{"compound": "densified glassy SiO2", "system": "one H2O molecule, most stable site in a single supercell, center 2.16 Å from the nearest unperturbed host atom, shortest guest–host distance d(H–O) = 1.71 Å, static", "method": "r2SCAN+rVV10", "remark": "the glass is a bond-switching model", "harmonic vibrational frequency of the guest's 7th highest mode with the glass atoms frozen [1/cm]": 460, "harmonic vibrational frequency of the guest's 8th highest mode with the glass atoms frozen [1/cm]": 300, "harmonic vibrational frequency of the guest's 9th highest mode with the glass atoms frozen [1/cm]": 250}